Simulation summary

Formula & Symmetry & Case & Functional & Remark & Surface energy γ [J m⁻²] \\
\hline
Ti2AlO5 & Cmcm & (001) surface, 9.7 Å film & HSE06 hybrid DFT & doubtful: it includes the strain energy of another functional's geometry & 1.48 \\
Fr$_{4}$HfTe$_{4}$(110) slab & I-42m, #121 & 10.9 Å thick & HSE06 hybrid DFT & doubtful: it includes the strain energy of another functional's geometry & 0.16 \\